crystal  system  method  remark  result
bare Mo(110) surface  ordered monolayer of the alkyne C14H26 (R-C≡CH → RCC* + ½ H2, R = dodecyl), 4.09 molecules per nm², 2 per cell  rev-vdW-DF2  not checked against measurements  energy change per molecule on reaction of the gas with the uncoated surface (negative if energy is released) -4.31 eV; grafting energy per unit area from the vapour onto the ungrafted surface (negative = favourable) -17.6 eV/nm²; work function of the bare surface 4.84 eV
O/TiN(111) (1 ML in bulk-continuation N sites, 1/3 of the O present as OH)  N atom (in NH3, which has no bond to the surface; bonded to 3 H; accepting an H bond from O) of reacted NH2 (turned into NH3 (with H from the slab, with no bond to the surface)), coverage 1.08 per nm²  PBEsol ΔSCF on r2SCAN+rVV10 geometries  its lab check passed, but had no case like this; an idealized termination; other products may be lower; a charge-transfer final state, so the main line may lie higher  Fermi-referenced N 1s XPS binding energy calibrated to a single measured peak 400.65 eV; N 1s BE shift from the substrate signal 3.21 eV
TiN(001)/m-HfO2(010)/TiN(001) stack with 3.7 extra O atoms per nm²  Ti atom (bonded to 5 N at 2.00 to 2.12 Å and 1 O at 2.18 Å; bonded to the added O; 2.1 Å into the electrode from the electrode's outer plane) at O on N's site (4.2 Å into the electrode from the electrode's outer plane) in a stack  r2SCAN ΔSCF  atoms' shifts narrowly missed their lab check; one small model of the interface  E_B(Ti 2p, with defect) − E_B(Ti 2p, same atom without defect) -0.02 eV
isolated system of one neutral silicon atom and one neutral hafnium atom  lowest electronic state found, positive if the Hf end is positive  scalar-relativistic r2SCAN  -  dipole moment at a separation of 0.6 Å 3.36 D; dipole moment at a separation of 0.7 Å 3.72 D; dipole moment at a separation of 0.8 Å 3.28 D; dipole moment at a separation of 0.9 Å 3.35 D; dipole moment at a separation of 1 Å 3.10 D; dipole moment at a separation of 1.1 Å 2.10 D